Computed values

## TaCl4 (space group C2/m), neutral Cl vacancy (site 1 of 3), 40-atom cell
HSE06+D3(BJ) results
theoretical gap between the highest occupied and lowest unoccupied levels: 1.069 eV
net spin magnetic moment per cell: 1 Bohr magnetons
largest atomic spin magnetic moment: 0.254 Bohr magnetons

## BaSrCa4P2Sb2 (space group I4mm)
hybrid DFT (HSE06) results
V/N: 36.8 Å³ per atom

## Cr5MnSi2 (chromium manganese silicide) (space group No. 115)
hybrid DFT (HSE06) results
density of electronic states g(E) within roughly 0.4 eV on either side of the Fermi level: 0.484 states/eV per atom

## Sc4CdZnO8 (space group F-43m), neutral H interstitial, 28-atom cell, from the pure elements
DFT (PBEsol) results
energy of formation: 1.79 eV

## KTlCl4 (potassium thallium chloride) (space group No. 88), (101) slab, 12.6 Å slab
DFT (r2SCAN) results
IP: 7.29 eV

## Hf3Ti4N7 (hafnium titanium nitride) (space group No. 107)
rev-vdW-DF2 results
density of electronic states g(E) within roughly 0.4 eV on either side of the Fermi level: 0.406 states/eV per atom

## Fe2Pt3 (space group Fdd2), (100) surface, 4.6 Å film
DFT (r2SCAN) results
work function: 5.26 eV

## Ca5Ir3O12 (calcium iridium oxide) (space group No. 189), Li(Ca) (6-fold site), 1/10 substitution
DFT (r2SCAN) results
ΔE_sub: 4.07 eV

## K2NaLiTe2 (potassium sodium lithium telluride) (space group No. 115), V(Te)^{0}, supercell of 24 atoms
DFT-LDA results
theoretical largest energy gap near the Fermi level: 0.963 eV
theoretical gap between the highest occupied and lowest unoccupied levels: 0.750 eV

## TaMoN (tantalum molybdenum nitride) (space group No. 129), Sb(Ta), 1/8 substitution
PET-MAD-S 1.6 (machine-learned potential) results
ΔE_sub: 5.04 eV

## LaAu7Zn5 intermetallic (space group No. 5), V(Au)^{0} (next to 9 Au, 1 La and 4 Zn), pure-element reservoirs, 26-atom supercell
hybrid DFT (HSE06) results
remark: doubtful: it includes the strain energy of another functional's geometry
energy of formation: 0.80 eV

## Fe6Co4PdNi intermetallic (space group No. 99), Mn(Co) (next to 5 Co and 8 Fe), 12.5% Mn doping
WC results
density of electronic states g(E) within roughly 0.4 eV on either side of the Fermi level: 0.983 states/eV per atom
spin polarisation in the vicinity of the Fermi level: -45.70 %
net spin magnetic moment per cell: 48.7 Bohr magnetons
largest atomic spin magnetic moment: 2.861 Bohr magnetons